First-principles data

compound; symmetry; case; functional; remark; result
a-LaAlO3; -; reaction Al-O + H2O → Al-OH + H-O of one molecule with one Al-O bond, for one 1.73 Å bond taken as typical, with O (coordinated to 2 Al and 2 La, at 84°, 118° and 131° to the bond) displaced from the attacked Al (4-fold coordinated by O); r2SCAN+rVV10; "not checked against measurements; a learned potential made the glass; other bonds change too; the search is unsure in glasses with a metal"; energy of the molecule beside the bond before it reacts (relative to the free gas and the empty glass) -0.44 eV
cubic BAs; F-43m; C on As's site next to a vacancy of B, charge -1, C3v symmetry, atom: the defect's C, with 3 B as neighbours; DFT (r2SCAN); "the ground state's spin is unsure; another spin is lower in r2SCAN"; "single-atom (Einstein) wavenumber (stiffest axis, with all other atoms held) 724 cm-1; single-atom (Einstein) wavenumber (middle axis, with all other atoms held) 723 cm-1; single-atom (Einstein) wavenumber (softest axis, with all other atoms held) 489 cm-1"
fluorite calcium fluoride; -; vacancy-assisted diffusion of substitutional cadmium on calcium sites, path: the lowest for long-range travel, charge -2; DFT-PBEsol; "a rival form or path lies close; not checked against measurements"; "lowest principal value of the saddle's elastic dipole less the ground state's orientation average (positive if it expands the crystal) -1.4 eV; middle principal value of the saddle's elastic dipole less the ground state's orientation average (positive if it expands the crystal) 7.3 eV; highest principal value of the saddle's elastic dipole less the ground state's orientation average (positive if it expands the crystal) 11.9 eV"
reaction IrF* → Ir* + F* on Si-terminated IrSi(011) (axes b < a < c) precovered with 5.1 F per nm²; -; 1.57 nm² of surface per periodic cell; optB88-vdW//rev-vdW-DF2; "this method puts whole depositions too far uphill; the surface itself rearranges; the layer rearranges into a higher form than its reference, and a lower one may exist; an adsorbed state may be short-lived"; reaction energy (each species adsorbed separately) -0.01 eV
germanium; -; iridium at a substitutional site, charge-neutral, 1 unpaired spin; HSE06 (partly with r2SCAN force constants) + T-matrix; "not checked against measurements; leaves out scattering by the defect's spin or reorientation; from a small supercell, whose images affect the defect strongly"; lowest resonant phonon-scattering frequency (sharp or broad, from the scattering phase shifts) 1.5 THz
4H-silicon carbide; -; boron-chlorine pair (B_{Si}–Cl_{C}), most favourable atomic arrangement for each defect charge; hybrid DFT (HSE06); not checked against measurements; "transition level above the valence band top at a hydrostatic volume change of -1.5% (+1/0) 2.539 eV; transition level above the valence band top at a hydrostatic volume change of +1.5% (+1/0) 2.500 eV; transition level above the valence band top at -2% biaxial strain in the (001) plane (+1/0) 2.498 eV; transition level above the valence band top at +2% biaxial strain in the (001) plane (+1/0) 2.341 eV; transition level above the valence band top at -1% strain under uniaxial stress along [100] in the most favourable orientation (+1/0) 2.471 eV; transition level above the valence band top at +1% strain under uniaxial stress along [100] in the most favourable orientation (+1/0) 2.459 eV"
Si dangling bond back-bonded to three C atoms near the SiO2/4H-SiC(11-20) interface; -; 0.8 Å into the 4H-SiC from interface 2, total charge -1, reaction: Si-H → H in one of that atom's back bonds; DFT (r2SCAN); "one path at one site in one model; the same calculation in HSE06 missed its lab check"; "energy of the transition state relative to the neutral passivated site alone and an electron at the conduction edge of 4H-SiC 3.71 eV; energy of the final state relative to the neutral passivated site alone and an electron at the conduction edge of 4H-SiC 3.54 eV"
amorphous Ga-Zn oxide (Ga:Zn = 5:1); -; "O atom (bonded to 3 Ga; 2.51 Å from the defect) at an O vacancy with one H 2.8 Å away (charge -1; as H on metal; the missing O was bonded to 3 Ga; the metals nearest to the vacant site are Ga at 1.5 Å, Ga at 1.6 Å, Ga at 2.3 Å, Ga at 2.9 Å and Ga at 3.1 Å)"; HSE06 on r2SCAN geometries; "such values missed their lab check; a learned potential made the glass; metals trap two of the electrons; the sign means little, as η is near 1"; quadrupole coupling C_Q of ¹⁷O 5.33 MHz
gas-phase ligand exchange between AlH(CH3)2 and SiH(CH3)3 to form AlH2(CH3) and Si(CH3)4; -; -; ωB97M-V//ωB97X-D3(BJ); -; "Eckart tunneling factor at the highest transition state (100 °C) 1; Eckart tunneling factor at the highest transition state (200 °C) 1; Eckart tunneling factor at the highest transition state (300 °C) 1; Eckart tunneling factor at the highest transition state (400 °C) 1"
aluminum nitride; -; silicon-vacancy pair (Si_{Al}–V_{N}), overall spin moment 0 μB when the defect charge is +2, 1 μB when it is +1; DFT (r2SCAN); "the pair isn't bound at some charges; this method missed its lab check"; "transition level above valence band (+2/+1) 2.52 eV; transition level below conduction band (+2/+1) 2.38 eV"
m-hafnium oxide; -; calcium-tungsten pair (Ca_{Hf}–W_{Hf}), charge -1, spin 1/2, about C1 symmetry, nucleus: O with 1 W at 1.94 Å and 2 Hf at 2.14 to 2.16 Å, 1.94 Å from the atom with the most spin; hybrid DFT (HSE06); -; "isotropic ¹⁷O hyperfine coupling a 3.34 MHz; axial ¹⁷O hyperfine coupling b (A∥ = a + 2b) -5.20 MHz; quadrupole coupling eQVzz/h of ¹⁷O -2.71 MHz; field-gradient asymmetry η 0.81; net spin on the atom (in its Voronoi cell) 0.030 electrons; net p spin on the atom (in its PAW sphere) 0.003 electrons"
clean GaAs(001) with the β2(2×4) reconstruction; -; "reaction Sb(CH3)3(g) → Sb(CH3)2* + CH3* (dissociative adsorption; Sb(CH3)2 goes to the As atom and CH3 to the Ga atom) at a threefold atom at the trench's edge and the dimer atom that it bears (bare Ga and bare As), cell cross-section 2.55 nm² parallel to the surface"; r2SCAN+rVV10; "this method missed its lab check on barriers; a higher saddle may lie on the way; a lower path may exist"; "activation barrier (from the adsorbed state) 1.76 eV; transition-state energy (relative to the separated reactants) 0.55 eV; reverse barrier 1.97 eV"
reaction Ru(C6H6)(tmm)* → Ru(C6H6)* + tmm* on Ru(0001) precovered with 3.1 tmm per nm²; -; 1.59 nm² cell, tmm: trimethylenemethane; r2SCAN+rVV10//rev-vdW-DF2; "the same calculation in rev-vdW-DF2 missed its lab check on clean surfaces' barriers; only an estimate, as no saddle converged"; "activation barrier from the adsorbed reactant 6.37 eV; energy of the transition state relative to the gas-phase reactant 5.73 eV"
hydroxylated m-ZrO2(001) with 7.5 bridging OH/nm²; -; band of the symmetric Si-C stretch of CH3 bonded to Si (one mode per cell) at the reacting site after the step O-H* + SiMe3(NMe2) → O-SiMe3* + HNMe2, cell covering 1.1 square nanometres; r2SCAN+rVV10; "such values missed their lab check in r2SCAN+rVV10; the product may have lower forms"; "harmonic wavenumber 621 cm-1; harmonic wavenumber with D in place of H 548 cm-1"
near-surface O diffusion into the Sc-terminated ScSi(010) slab; -; axes c < a < b, the most weakly bound atom of an adsorbed layer of 5.2 O atoms/nm² (3 per cell), with the others left on the surface, from its most stable site up to 2.15 Å deep to that 2.15 to 4.3 Å deep; BEEF-vdW + harmonic transition-state theory on rescaled rev-vdW-DF2 geometries and vibrations; "not checked against measurements; rough, as the saddle is mainly a motion of other atoms; the saddle leads to a state with a displaced host atom"; "log10 of the rate constant in s⁻¹ (200 °C) 4.5; log10 of the rate constant in s⁻¹ (300 °C) 6.0; log10 of the rate constant in s⁻¹ (400 °C) 7.1"
Sc–O bond cleavage in ScCl2(H2O)-OSc(OH)2(H2O) (a cluster model of Sc2O3) by HF together with H3O⁺ in aqueous solution; -; 1 M pre-complexed etchant, +3 explicit H2O, new metal-ligand bond forms first; ωB97M-V/C-PCM//B3LYP-D4; "this method missed its lab check; the change with temperature is unreliable; the metal has fewer neighbors than in many solids, so may react far more easily than its film; the metal may hold too few waters; ωB97M-V's barriers on metals are below measured ones; forms with a further bridge, which can be much lower, were left out"; log10 of the Eyring rate per bond in s⁻¹ (80 °C, 1 mol/L of preassociated etchant) 7.6
H3PO4 cleavage of the Si-O bond in Si(C2H5)(OH)2-OSiH3, a cluster model of a low-k film or silane monolayer, in aqueous solution; -; 3 additional explicit water molecules, 1 M etchant, associative mechanism; ωB97M-V/SMD//B3LYP-D4; this method missed its lab check; Gibbs energy of the product complex relative to the separated reactants (25 °C) 26.9 kJ/mol
silicon; -; selenium-nickel pair (Se_{Si}–Ni_{i}), charge +1, spin 1/2, about Cs symmetry, nucleus: Si with 4 Si at 2.35 to 2.36 Å, 9.17 Å from the atom with the most spin; DD-PBE0 on HSE06 geometries; probably depends on the cell's size; net spin on the atom (in its Voronoi cell) 0.010 electrons
amorphous In2O3; -; "In atom (neighbours O at 2.09, 2.13, 2.16 and 2.19 Å; H at 1.84 Å; nearest metal In at 3.19 Å; 1.84 Å from the defect) at an O vacancy with one H 2.5 Å away (charge -1; as H on metal; the missing O was bonded to 3 In; the metals nearest to the vacant site are In at 1.7 Å, In at 2.0 Å, In at 2.5 Å, In at 3.3 Å and In at 4.0 Å)"; LAK on r2SCAN geometries; "such values missed their lab check, which had only other elements; a learned potential made the glass; it may ionize in a larger cell; metals trap two of the electrons, and in HSE06 such forms are almost never as stable as charge +1"; "quadrupole coupling C_Q of ¹¹⁵In -139 MHz; field-gradient asymmetry η 0.82"
polar o-ZrO2 with 6.25% of the cations replaced by Ca and 3.12% of the O sites left vacant as compensation; -; (001)-oriented film at 0% epitaxial strain, biaxial, one Zr30Ca2O62 special quasirandom structure, uniform switching through the Pbcm phase, oxygen ions passing through the cation planes; HSE06 on r2SCAN+rVV10 geometries; "not checked against measurements; the polar phase is strongly distorted"; switching barrier 188.6 meV per formula unit
HZO; Cmmm, No. 65; platinum atom occupying a hafnium lattice site; DD-RSH-CAM; a charge may not be stable; "zero phonon line (hole capture at charge -1) 3.81 eV; relaxation energy (hole capture at charge -1) 1.84 eV; mean phonon energy (hole capture at charge -1) 59 meV; lower bound on the Huang Rhys factor (hole capture at charge -1) 30.9; classical barrier to nonradiative capture (hole capture at charge -1) 0.53 eV; emission peak if radiative (hole capture at charge -1) 1.98 eV"
α-tellurium dioxide; P41212, No. 92; silver atom occupying a tellurium lattice site; r2SCAN with HSE06 band edges; -; "zero phonon line (hole capture at charge -3) 2.13 eV; relaxation energy (hole capture at charge -3) 0.78 eV; classical barrier to nonradiative capture (hole capture at charge -3) 0.57 eV"
hydroxylated α-Al2O3(1-102) surface with 4.1 terminal and 4.1 bridging OH groups per nm²; -; "C atom (in C2H6Al; bonded to 3 H and Al) of reacted AlMe3 (split into C2H6Al (on Al and O) and CH3 (on Al)), adsorption density 0.82 nm⁻²"; r2SCAN+rVV10; other products may be lower; "shortest bond length C-H 1.09 Å; longest bond length C-H 1.10 Å; bond length C-Al 1.95 Å; height above the adsorbate-free surface's top heavy atom 2.2 Å"
Ir(111) clean surface; -; reaction W(CO)6 → W(CO)5* + CO* (dissociative adsorption), cell cross-section 1.02 nm² parallel to the surface; r2SCAN+rVV10; not checked against measurements; reaction energy (from the separated reactants to the product, at the best site found) -4.11 eV